At the r²SCAN+rVV10 level, the etch step (*O)2SiF2 + Cl(g) → (*O)SiClF2 + *O• (Cl• breaking the Si-O back bond, from the Si side) on (0001) surface of α-quartz SiO2 with 9.7 F per nm² (1.44 nm² surface cell) (remark: this method missed its lab check on barriers; semilocal DFT tends to lower or remove radicals' barriers; without the halogen atom's spin-orbit coupling) shows an ETS − E_separated reactants of 1.21 eV.